Ga4AlP2As3 (space group Imm2) by r2SCAN+rVV10 (remark: doubtful) → optical extinction coefficient at a wavelength of 589 nm 0.105